Simulation summary

We ran r2SCAN on monoclinic Eu₂Os₃B₅(201̄) (space group C2, monoclinic) (a half layer of B termination above Eu) and found that its change in distance of the outermost B atoms from the slab midplane on relaxation is -0.10 Å.